Computed values

HSE06 ΔSCF on r²SCAN geometries gives a Zn atom (neighbours O at 1.94, 1.96, 1.97 and 2.13 Å; nearest metal Ga at 2.79 Å; 2.54 Å from the defect) at interstitial H (charge +1; as a hydroxyl; nearest metals Zn at 2.5 Å, Zn at 2.5 Å, Zn at 2.5 Å, In at 2.6 Å and Zn at 3.1 Å) in amorphous 1:3:6 indium-gallium-zinc oxide (remark: not checked against measurements; a learned potential made the glass; without the cell's charged background, about 0.2 eV higher per unit of positive charge) a ΔBE(Zn 2p) relative to the Zn mean in the defect-free film of 0.18 eV. LAK ΔSCF on r²SCAN geometries predicts that a Zn atom (with a share of the trapped electrons; neighbours O at 1.98, 1.99 and 2.02 Å; nearest metal Ga at 2.36 Å; 4.23 Å from the defect) at an O vacancy holding one H (charge -1; as H on metal; the missing O was bonded to 2 In, 1 Ga and 1 Zn; nearest metals Ga at 1.8 Å, In at 1.9 Å, Zn at 2.6 Å, In at 3.0 Å and Ga at 3.6 Å) in amorphous 1:3:2 indium-gallium-zinc oxide (remark: not checked against measurements; a learned potential made the glass; it may ionize in a larger cell; metals trap two of the electrons, and in HSE06 such forms are almost never as stable as charge +1; without the cell's charged background, about 0.2 eV higher per unit of positive charge) has a ΔBE(Zn 2p) relative to the Zn mean in the defect-free film of -0.91 eV. r²SCAN ΔSCF gives a Zn atom (neighbours O at 1.92, 1.96 and 1.97 Å; H at 1.72 Å; nearest metal In at 3.05 Å; 1.72 Å from the defect) at interstitial H (charge -1; as H on metal; nearest metals Zn at 1.7 Å, In at 1.8 Å, Zn at 3.0 Å, In at 3.2 Å and In at 3.3 Å) in non-crystalline In-Zn oxide of metal composition In:Zn = 2:1 (remark: not checked against measurements; a learned potential made the glass; usually not the lowest form at this charge; without the cell's charged background, about 0.2 eV higher per unit of positive charge) a ΔBE(Zn 2p) relative to the Zn mean in the defect-free film of 0.16 eV. r²SCAN ΔSCF predicts that a F interstitial defect in InGaZnO4 (IGZO) in P2/m (Ga and Zn ordered in rows, charge -1, atom: Zn with 5 O at 1.99 to 2.30 Å and 1 F at 2.02 Å, 2.0 Å from the defect) (remark: such values missed their lab check, which had only other elements) has a Zn 2p binding energy shift with respect to the pristine bulk of -0.45 eV, an initial-state term of ΔEB(Zn 2p) (defective minus perfect crystal) of -0.63 eV and a final-state relaxation contribution to the Zn 2p BE shift from the perfect-lattice value of 0.18 eV. LAK ΔSCF on r²SCAN geometries predicts that a Zn atom (neighbours O at 2.04, 2.05, 2.17, 2.27 and 2.39 Å; H at 1.82 Å; nearest metal In at 3.10 Å; 1.82 Å from the defect) at interstitial H (charge -1; as H on metal; nearest metals Zn at 1.8 Å, In at 1.9 Å, Zn at 2.9 Å, Ga at 3.0 Å and Zn at 3.2 Å) in amorphous 1:1:2 indium-gallium-zinc oxide (remark: not checked against measurements; a learned potential made the glass; usually not the lowest form at this charge; without the cell's charged background, about 0.2 eV higher per unit of positive charge) has a ΔBE(Zn 2p) relative to the Zn mean in the defect-free film of -0.17 eV. LAK ΔSCF on r²SCAN geometries gives the nearest metal to an H on metal at interstitial H (charge -1) in amorphous 4:2:3 indium-gallium-zinc oxide (remark: not checked against measurements; a learned potential made the glass; without the cell's charged background, about 0.2 eV higher per unit of positive charge; some sites include a lasting rearrangement of the glass; most sites probably have a lower form) a lowest shift in Zn 2p core-electron binding energy (ΔCEBE) among 7 zinc sites, measured from the zinc mean in the defect-free film of -0.39 eV, a Zn 2p core-level binding energy shift relative to the Zn average in the defect-free film (maximum over 7 sites where the atom is Zn) of 0.15 eV, a Zn 2p XPS binding energy shift from the zinc average of the defect-free film, mean of the 4 sites coordinated to 3 O and 1 H of 0.09 eV and a Zn 2p XPS binding energy shift from the zinc average of the defect-free film, mean of the 3 sites coordinated to 4 O and 1 H of -0.22 eV. r²SCAN ΔSCF predicts that a Zn atom (neighbours O at 1.95, 1.98, 2.02 and 2.10 Å; nearest metal Ga at 2.97 Å; 3.84 Å from the defect) at interstitial H (charge +1; as a hydroxyl; nearest metals Ga at 2.4 Å, In at 2.5 Å, Ga at 2.5 Å, Zn at 2.6 Å and Ga at 2.9 Å) in amorphous 2:2:1 indium-gallium-zinc oxide (remark: not checked against measurements; a learned potential made the glass; without the cell's charged background, about 0.2 eV higher per unit of positive charge) has a ΔBE(Zn 2p) relative to the Zn mean in the defect-free film of 0.68 eV. HSE06 ΔSCF on r²SCAN geometries gives a Zn atom (neighbours O at 1.94, 1.96, 1.98 and 2.06 Å; nearest metal Zn at 2.92 Å; 2.43 Å from the defect) at interstitial H (charge +1; as a hydroxyl; nearest metals Zn at 2.4 Å, Zn at 2.5 Å, In at 2.5 Å, Zn at 2.5 Å and Ga at 2.6 Å) in amorphous 5:1:6 indium-gallium-zinc oxide (remark: not checked against measurements; a learned potential made the glass; without the cell's charged background, about 0.2 eV higher per unit of positive charge) a ΔBE(Zn 2p) relative to the Zn mean in the defect-free film of 0.43 eV. LAK ΔSCF on r²SCAN geometries gives a Zn atom (with a share of the trapped electrons; neighbours O at 1.97, 1.99 and 2.00 Å; nearest metal Zn at 2.61 Å; 2.11 Å from the defect) at an O vacancy (charge 0; the missing O was bonded to 4 Zn; nearest metals Zn at 1.4 Å, Zn at 1.7 Å, Zn at 2.1 Å, Zn at 2.5 Å and Zn at 3.6 Å) in non-crystalline In-Zn oxide of metal composition In:Zn = 1:5 (remark: not checked against measurements; a learned potential made the glass) a ΔBE(Zn 2p) relative to the Zn mean in the defect-free film of 0.24 eV. r²SCAN ΔSCF on HSE06 geometries gives a Zn atom (bonded to 3 O at 1.90 to 1.98 Å and 1 F at 1.99 Å; bonded to the added F; 1.4 Å into the amorphous In3GaZn2O8 from the interface) at an O vacancy with added F (charge +1; 0.6 Å into the amorphous In3GaZn2O8 from the interface) in a stack of amorphous HfO2/amorphous In3GaZn2O8 heterostructure (remark: atoms' shifts narrowly missed their lab check; one small model of the interface; includes a wider rearrangement of the stack) a Zn 2p chemical shift relative to the same atom in the absence of the defect of 0.70 eV. r²SCAN ΔSCF predicts that a Zn atom (neighbours O at 1.97, 2.01, 2.03 and 2.10 Å; H at 1.83 Å; nearest metal Zn at 2.85 Å; 1.83 Å from the defect) at interstitial H (charge -1; as H on metal; nearest metals Zn at 1.8 Å, In at 1.9 Å, Zn at 2.4 Å, In at 3.3 Å and Zn at 3.4 Å) in amorphous In-Ga-Zn oxide (In:Ga:Zn = 2:1:2) (remark: not checked against measurements; a learned potential made the glass; usually not the lowest form at this charge; without the cell's charged background, about 0.2 eV higher per unit of positive charge) has a ΔBE(Zn 2p) relative to the Zn mean in the defect-free film of -0.69 eV. r²SCAN ΔSCF predicts that a Zn atom (neighbours O at 1.93, 1.94 and 2.04 Å; H at 1.64 Å; nearest metal In at 2.75 Å; 1.64 Å from the defect) at an O vacancy holding one H (charge -1; as H on metal; the missing O was bonded to 3 In and 1 Zn; nearest metals In at 1.9 Å, Zn at 2.3 Å, In at 2.3 Å, In at 2.5 Å and In at 3.7 Å) in amorphous 5:1:3 indium-gallium-zinc oxide (remark: not checked against measurements; a learned potential made the glass; it may ionize in a larger cell; metals trap two of the electrons, and in HSE06 such forms are almost never as stable as charge +1; without the cell's charged background, about 0.2 eV higher per unit of positive charge) has a ΔBE(Zn 2p) relative to the Zn mean in the defect-free film of -0.58 eV.